With GGA-PBEsol, we obtain for Al2AsSb (P3m1) a hole mass (harmonic mean over directions) of 0.243 m_e, a shear modulus (Hill average) of 31.92 GPa, a Young's modulus (Hill average) of 81.52 GPa, an elastic constant C11 of 107.0 GPa and an elastic constant C12 of 41.25 GPa.

With SevenNet-0 (machine-learned potential), we obtain for NbRuCoAl (P4mm) (-0.8% biaxial strain in the (001) plane) (remark: doubtful: it relaxed to a cell whose proportions differ from the given one's by over 8%) a volume of 13.8 Å³/atom.